Simulation summary

Ge4 La2 Pt3 Zr1 [P-4m2] by r2SCAN => plasma frequency 3.05 eV, rms Fermi velocity 4.19 ×10⁵ m/s, resistivity times mean free path 26.6 ×10⁻¹⁶ Ω m², lowest plasma frequency 1.05 eV, highest plasma frequency 3.67 eV, resistivity times mean free path along best axis 19.1 ×10⁻¹⁶ Ω m²